DFT results

## adsorbate-free Pd (111) facet, surface Pd atom (bonded to H and 9 Pd; level with the adsorbate-free surface's top heavy atom; one of 6 alike) beside reacted GeH4 (split into GeH (on Pd) and 3 × H (on Pd)), 0.95 nm⁻² coverage
PBEsol ΔSCF on r²SCAN+rVV10 geometries results
remark: its lab check passed, but had no case like this; other products may be lower
BE(Pd 3d5/2) relative to the Fermi edge with single-line experimental calibration: 335.05 eV
E_B(Pd 3d5/2) − E_B(substrate Pd 3d5/2): -0.03 eV